Computed values

## SrIn2O4 (Fd-3m), (331) surface
r2SCAN results
remark: may be polar
surface energy γ: 1.23 J m⁻²

## rhombohedral ZrTi<sub>3</sub>N<sub>3</sub>(10-17) surface (R3m)
r2SCAN results
surface energy γ: 1.67 J m⁻²

## rhombohedral CaBi<sub>2</sub>Te<sub>4</sub>(0001) surface (R-3m)
r²SCAN+rVV10 results
surface energy γ: 0.15 J m⁻²

## rhombohedral CaY<sub>3</sub>Sc<sub>4</sub>Te<sub>8</sub>(01-12) surface (R-3m)
r2SCAN results
surface energy γ: 0.42 J m⁻²

## InCr2Te4 (Fd-3m), (210) surface
r2SCAN results
surface energy γ: 0.49 J m⁻²

## monoclinic PbYBiZrO<sub>6</sub>(21-1) surface (Pc)
r²SCAN+rVV10 results
surface energy γ: 0.92 J m⁻²

## trigonal MgSi<sub>9</sub>C<sub>9</sub>(11-20) surface (P3m1)
PBEsol results
surface energy γ: 3.03 J m⁻²

## tetragonal LaTh<sub>2</sub>CuAs<sub>4</sub>(321) surface (I-42d)
r2SCAN results
remark: perhaps lowered by a distortion
surface energy γ: 1.15 J m⁻²